Calculated properties

1. Co8Zn(100) surface in I4/mmm, No. 139, Co2Zn termination above 3 Co and, on the other side, 3 Co termination above 3 Co: DFT-r2SCAN average surface energy 2.44 J m-2, average isotropic surface stress (positive = tensile) 1.6 N/m